Simulation summary

We ran GGA-PBEsol on the La-Rh-Sn compound LaRhSn3 (space group I4mm) and found that its density of states within about 0.2 eV of the Fermi level is 0.367 states/eV per atom.

We ran WC on trigonal barium disilicide and found that its calculated band gap is 0.00 eV. In experiments on BaSi2 (orthorhombic BaSi2 type, Pnma), the band gap is 1.3 eV (300 K, indirect).